{"formula": "Cs2InCl5 (100)", "sg": "P4/mmm, tetragonal", "xc": "the study of adsorption in HSE06+D4 (starting from r2SCAN+rVV10's structures)", "ΔE_ads(CO) at the HSE06-D4 level [eV]": -0.20}